r²SCAN with half a core hole gives an O atom (neighbours Ga at 1.89 Å (which has 5 O), In at 2.12 Å (5 O), In at 2.34 Å (6 O), In at 2.42 Å (4 O); 2.52 Å from the defect) at an O vacancy (charge 0; the missing O was bonded to 2 In, 1 Ga and 1 Zn; nearest metals In at 1.9 Å, Ga at 2.2 Å, Zn at 2.4 Å, In at 2.8 Å and Ga at 3.5 Å) in a-InGaZnO (In:Ga:Zn = 2:3:1) (1 eV broadening, energies calibrated against the measured ZnO peak) (remark: not checked against measurements; a learned potential made the glass) an O K-edge XANES peak height (absolute cross section, peak 1 of 4) of 1.12 Mb, an oxygen K-edge photoabsorption cross section at peak 2 of 4 of 1.20 Mb, a peak absorption cross section σ_peak at the oxygen K edge (3rd peak out of 4) of 0.81 Mb and a cross section at the 4th of 4 maxima in the O K-edge XANES of 0.45 Mb.
r²SCAN+rVV10 gives initially bare Ir(100), after adsorbing 6.8 N per nm² (1.18 nm² cell) (remark: this method missed its lab check on level shifts) a vacuum level relative to the Fermi level of 5.68 eV and a Φ(modified) − Φ(unmodified) of -0.05 eV.
r²SCAN with HSE06 band edges gives Pd on Sn's site in Zn2SnO4 [P4122] a highest stable charge state of 1 e and a lowest stable charge state q of -1 e.
rev-vdW-DF2 predicts that MoSe2 (4 ML, layer sequence AbA BcB CbC BaB) (stacking listed bottom to top, anions in uppercase) (remark: not checked against measurements; sensitive to the choice of valence shells) has an interlayer adhesion energy per interface of 22.73 meV Å⁻².
LAK on r²SCAN geometries predicts that a Zn atom (bonded to 4 O; 3.70 Å from the defect) at an O vacancy with one H 2.5 Å away (charge -1; as H on metal; the missing O was bonded to 1 Ga and 2 Zn; the metals nearest to the vacant site are Zn at 1.3 Å, Ga at 1.7 Å, Ga at 2.8 Å, Zn at 2.9 Å and Zn at 3.4 Å) in amorphous In-Ga-Zn oxide (In:Ga:Zn = 1:3:6) (remark: such values missed their lab check; a learned potential made the glass; metals trap two of the electrons, and in HSE06 such forms are almost never as stable as charge +1) has a ⁶⁷Zn NQCC (C_Q) of 32.3 MHz.
DFT (r2SCAN) predicts that Sn_N in Ta5N6 [P63/mcm, #193] (remark: not checked against measurements; the ideal crystal is unstable in this method) has a dissolution energy of Sn with bulk Sn and N2 as reference states of 6.81 eV.
r²SCAN+rVV10 predicts that initially clean GaN(10-10) after adsorption of 8.1 H atoms per nm² (0.99 nm² slab cell) has a surface-modification-induced change in vacuum level relative to the electrostatic potential at the slab center of -0.08 eV.
r²SCAN+rVV10 predicts that the etch step (*N)2SiF2 + HF(g) + H2O(g) → (*N)SiF3 + *NH + H2O(g) (HF breaking the Si-N back bond, with H2O as the proton's relay; once the site has reacted with 1 HF) on NH2/NH-terminated β-Si3N4(10-10) (4.5 NH2/nm², 4.5 NH/nm²) (A_cell = 1.32 nm²) has a top of the slab's occupied states relative to vacuum at the end of the step, with any evolved gas removed of -5.11 eV, a vacuum-referenced energy of the slab's lowest unoccupied state after reaction and desorption of any volatile product of -0.94 eV and a post-reaction outward dipole of the simulation cell minus that of the pre-reaction surface (any gas-phase product excluded) of -0.09 e Å.
r²SCAN molecular dynamics gives the recoil ejection of GeHSiCl3 from the surface of hydrogen-terminated Si0.5Ge0.5 (100)-(2×1) with singly capped dimer atoms, modified by adding 3.3 × 10¹⁴ cm⁻² of HCl (kick away from the surface along its normal, on GeHSiCl3 as a whole, 1 Ge-Ge and 1 Ge-Si anchoring bonds, Ge 3.46 Å below the topmost atom, 1.22 nm² cell, 0 K) (remark: not checked against measurements; a weaker kick already tears the group apart; the threshold for a recoil of one of its atoms alone could be quite different) a recoil energy threshold for removal of Ge as GeHCl3Si of 9.81 eV and a threshold recoil energy divided by the unrelaxed removal energy of 2.26.
DFT (r2SCAN) gives a Ga atom (bonded to 4 O; 3.22 Å from the defect) at an O vacancy holding two H (charge 0; as two H on metals; the missing O was bonded to 3 Ga; nearest metals Ga at 1.7 Å, Ga at 2.1 Å, Ga at 2.9 Å, Ga at 3.2 Å and Ga at 3.5 Å) in Ga2O3 with an amorphous structure (remark: not checked against measurements; a learned potential made the glass; with the core hole its sign may differ) a Ga 1s binding energy shift in the initial-state approximation, relative to the Ga mean in the pristine film of 0.07 eV and an initial-state Ga 1s core-level binding energy shift relative to the same atom in the defect-free structure of 0.30 eV.
RPBE predicts that Mo at the coincidence boundary between Rh (111) and TiN (001) (areal solute density 1/1.00 nm⁻², commensurate 16:11 surface cells, θ = 4.3°, ε(TiN) = 2.4%, -0.8%) (remark: the same calculation in r2SCAN missed its lab check; an idealized interface, with no sites tried inside the TiN) has a ΔW_sep per solute atom (Rice-Wang), solute on the Rh fracture surface, negative for embrittlement of -0.19 eV.
PBE0-D3(BJ)//ωB97X-D3(BJ) gives the gas-phase reaction between ZrCl4 and GeH3 yielding ZrCl3 and GeH3Cl by abstraction (remark: the same calculation in ωB97M-V missed its lab check on transition metals' reaction enthalpies) a molar reaction enthalpy Δ_rH at T = 298 K of 68.3 kJ/mol.
PBEsol on rescaled r²SCAN geometries gives the substitutional-interstitial Mg-O pair (Mg on the Ru site) in Ru (ruthenium metal) [P63/mmc, #194] (supercell of 96 sites, pair distance 3.11 Å, 2 shared host neighbours, O with 4 neighbouring Ru) (remark: not checked against measurements) a binding energy (positive for attraction) of 0.184 eV.
DFT (r2SCAN) predicts that Rh_i in amorphous Hf2Si2O5N2 (cell average, taking the minimum-energy configuration from each cell) (remark: not checked against measurements; a learned potential made the glass) has an E(+2/+1) - E_VBM of 0.92 eV, an E(+1/0) - E_VBM of 1.74 eV and an E(0/-1) - E_VBM of 1.95 eV.
rev-vdW-DF2//r²SCAN+rVV10 gives the etch step (*Si)2(*SiI)SiI + I(g) → Si-I-Si, with the radical bridging the two atoms whose bond has parted (I• breaking the Si-Si back bond) on I-terminated Si(100)-(2×1), one I per dimer atom (1.18 nm² slab cell) (remark: not checked against measurements; includes the strain of a crowded layer; without the halogen atom's spin-orbit coupling) an adsorption energy of the unreacted molecule (negative = exothermic) of -0.63 eV.
ωB97M-V/SMD//B3LYP-D4 predicts that the 2nd TS for W-O cleavage with HF2⁻(aq) as the etching species and the WO2(OH)-OWO2OH cluster standing in for WO3 (2 further explicit waters, etchant at 1 mol/L, a path on which the metal first binds the new group; at this point: W-F forms and H transfer) has a W(central)–O(leaving) Wiberg index of 0.62, a partial charge on the central W from IAO population analysis of 2.11 e, an IAO partial charge of the leaving oxygen atom of -0.82 e and a W-F Wiberg bond order (forming bond) of 0.16.
r²SCAN ΔSCF on r²SCAN+rVV10 geometries gives an O atom (bonded to C, and to 3 Cu of the surface) of intact adsorbed OCH3 on clean Cu(111) surface (adsorbate coverage of 1.14 per nm²) (remark: not checked against measurements) a shift in O 1s core ionisation energy (binding energy plus adsorbate-free surface work function) relative to oxygen attached to 2 H in H2O gas of -4.14 eV, an initial-state O 1s binding energy shift (vs. O bound to 2 H in gaseous H2O, work function of the adsorbate-free surface added) of 1.14 eV and a final-state (FS) term of the O 1s CLS (ref. O bound to 2 H in H2O gas, adsorbate-free surface WF added) of -5.28 eV.
DD-PBE0 on HSE06 geometries gives the (C_N + C_N) complex in hexagonal boron nitride (at the measured lattice, charge -1, spin 1/2, about C2v symmetry, nucleus: B with 2 N at 1.45 to 1.46 Å and 1 C at 1.50 Å, 1.5 Å from the atom with the most spin, mean of 2 alike) an isotropic ¹¹B hyperfine coupling constant of -8.36 MHz, an axial part b of the boron-11 hyperfine tensor (where A∥ = a + 2b) of 3.00 MHz, a ¹¹B quadrupolar coupling constant C_Q of 4.16 MHz and a net spin within the atom's Voronoi cell of 0.054 electrons.
LAK on r²SCAN geometries predicts that an In atom (bonded to 6 O; 3.61 Å from the defect) at interstitial H (charge -1; as H on metal; nearest metals In at 1.7 Å, Ga at 2.3 Å, Ga at 2.7 Å, Ga at 2.9 Å and Ga at 3.0 Å) in amorphous In-Ga-O with In:Ga = 1:5 (remark: such values missed their lab check, which had only other elements; a learned potential made the glass; usually not the lowest form at this charge; includes a lasting rearrangement of the glass) has a ¹¹⁵In nuclear quadrupole coupling constant (C_Q) of -153 MHz.
HSE06 on r²SCAN+rVV10 geometries predicts that monoclinic Hf0.5Zr0.5O2, space group P21/c, with Sn substituted on 6.25% of the cation sublattice (Hf15Zr15Sn2O64 SQS supercell, one configuration, matched to the polar phase's (111) plane at +2% biaxial strain, own lowest-energy orientation) (remark: not checked against measurements) has a highest occupied electronic level measured from that of the polar Pca2_1 film, with energies lined up at the anions of -0.15 eV and a conduction-band-minimum shift from the polar Pca21 film's value, anion-aligned of -0.10 eV.
PBEsol ΔSCF on r²SCAN+rVV10 geometries predicts that a C atom (in a molecule with no bond to the surface; bonded to 2 H and 2 C) of intact adsorbed Si(nPr)(OMe)3 on (101) surface of α-cristobalite SiO2 with a single-silanol density of 4.9 nm⁻² (adsorbate coverage of 0.61 per nm²) (remark: not checked against measurements) has a core-level C 1s binding-energy shift (relative to C bonded to 2 H and 2 C in gaseous Si(nPr)(OMe)3) of 0.60 eV.
optB88-vdW on rev-vdW-DF2 geometries gives an ordered monolayer of the phosphonic acid C10H6F17O3P (R-PO(OH)2 → RPO3* + H2, R = 1H,1H,2H,2H-perfluorodecyl) on bare Co(0001) surface (3.81 molecules/nm², 2 per cell) (remark: this kind of calculation missed its lab check; such changes were mostly too negative; noisy by about 0.05 eV) a work-function modification Δϕ due to the coating of 0.81 eV.
r²SCAN ΔSCF on r²SCAN+rVV10 geometries gives a C atom (bonded to H and 2 C, and to Ta of the surface; C-C 1.37 to 1.48 Å, C-surface Ta 2.82 Å; one of 4 alike) of intact adsorbed benzene on TaN(100) (cubic, clean, distorted) (adsorbate coverage of 0.65 per nm²) (remark: its lab check passed, but had no case like this; the thin slab distorts; the surface is metastable, as it has a lower form; the slab is probably too thin, so it may be 0.4 eV off) an E_B(C 1s) (E_F = 0, calibrated to one experimental line) of 284.62 eV.
DFT (r2SCAN) predicts that an O interstitial defect near the SiO2–GaN(1-100) interface (in amorphous SiO2, 0.7 Å from interface 1, coordinated by 2 Ga and 1 Si in charge state +2 and by 1 Ga and 1 Si in charge state -2) (remark: one site in one model; one charge is only metastable; the same calculation in HSE06 missed its lab check) has an E_t − E_v (0/-2), GaN of 2.38 eV and an E_t − E_v (-1/-2), GaN of 2.53 eV.